When Pn-3m Cu2O(111) on Pmc21 AlInN2(100) [wurtzite (11-20)] is calculated with r2SCAN+rVV10 with HSE06 band edges, the valence band offset (Cu2O relative to AlInN2) is 1.05 eV and the conduction band offset (Cu2O relative to AlInN2) is 0.482 eV.

We ran r2SCAN+rVV10 with HSE06 band edges on orthorhombic Ag2GeS3(100) covered by trigonal SrMg2Bi2(10-11) and found that its valence band offset (SrMg2Bi2 relative to Ag2GeS3) is 1.64 eV and its conduction band offset (SrMg2Bi2 relative to Ag2GeS3) is 0.584 eV.

We ran r2SCAN+rVV10 with HSE06 band edges on cubic SrTiO3(110) covered by rhombohedral Bi2Te3(0001) and found that its valence band offset (Bi2Te3 relative to SrTiO3) is 1.75 eV and its conduction band offset (Bi2Te3 relative to SrTiO3) is -1.33 eV.

When C2/m As2Te3(100) on P-3m1 SnSe2(0001) is calculated with r2SCAN+rVV10 with HSE06 band edges, the valence band offset (As2Te3 relative to SnSe2) is 0.681 eV and the conduction band offset (As2Te3 relative to SnSe2) is 0.0778 eV.

When monoclinic TaON(100) covered by cubic MgS(100) is calculated with r2SCAN+rVV10 with HSE06 band edges, the valence band offset (MgS relative to TaON) is 0.390 eV and the conduction band offset (MgS relative to TaON) is 1.15 eV.

We ran r2SCAN+rVV10 with HSE06 band edges on cubic AlP(110) covered by trigonal Si3N4(10-10) and found that its valence band offset (Si3N4 relative to AlP) is -0.557 eV and its conduction band offset (Si3N4 relative to AlP) is 3.32 eV.

When cubic PtAs2(110) covered by SiC(110) (F-43m), lattice match 2 is calculated with r2SCAN+rVV10 with HSE06 band edges, the valence band offset (SiC relative to PtAs2) is -0.768 eV and the conduction band offset (SiC relative to PtAs2) is 0.741 eV.

We ran r2SCAN+rVV10 with HSE06 band edges on cubic BaSnO3(110) covered by orthorhombic SiS2(010) and found that its valence band offset (SiS2 relative to BaSnO3) is 0.348 eV and its conduction band offset (SiS2 relative to BaSnO3) is 1.64 eV.

When rhombohedral Al2O3(01-12) covered by rhombohedral BaTiF6(01-12), lattice match 2 is calculated with r2SCAN+rVV10 with HSE06 band edges, the valence band offset (BaTiF6 relative to Al2O3) is -2.87 eV and the conduction band offset (BaTiF6 relative to Al2O3) is -4.43 eV.

We ran r2SCAN+rVV10 with HSE06 band edges on rhombohedral KTbS2(0001) covered by cubic Tl2PtCl6(111) (remark: 4f levels left out) and found that its valence band offset (Tl2PtCl6 relative to KTbS2) is -1.91 eV and its conduction band offset (Tl2PtCl6 relative to KTbS2) is -2.49 eV.

When tetragonal BaO2(110) covered by cubic BN(110), lattice match 3 is calculated with r2SCAN+rVV10 with HSE06 band edges, the valence band offset (BN relative to BaO2) is -0.204 eV and the conduction band offset (BN relative to BaO2) is 1.73 eV.

When orthorhombic Ca3VN3(100) covered by cubic SrO(100) is calculated with r2SCAN+rVV10 with HSE06 band edges, the valence band offset (SrO relative to Ca3VN3) is -2.34 eV and the conduction band offset (SrO relative to Ca3VN3) is 0.523 eV.

We ran r2SCAN+rVV10 with HSE06 band edges on I4/m CsAgO(100) on P63mc GaN(10-10), fit 2 and found that its valence band offset (CsAgO relative to GaN) is 0.920 eV and its conduction band offset (CsAgO relative to GaN) is 0.454 eV.

We ran r2SCAN+rVV10 with HSE06 band edges on cubic GaAs(111)A covered by orthorhombic SnS(100), lattice match 3 and found that its valence band offset (SnS relative to GaAs) is -0.215 eV and its conduction band offset (SnS relative to GaAs) is -0.292 eV.

When tetragonal BaTiO3(100) covered by cubic LiZnP(110), lattice match 3 is calculated with r2SCAN+rVV10 with HSE06 band edges, the valence band offset (LiZnP relative to BaTiO3) is 3.00 eV and the conduction band offset (LiZnP relative to BaTiO3) is 1.57 eV.

When cubic KH(100) covered by tetragonal MgF2(100) is calculated with r2SCAN+rVV10 with HSE06 band edges, the valence band offset (MgF2 relative to KH) is -6.02 eV and the conduction band offset (MgF2 relative to KH) is -0.895 eV.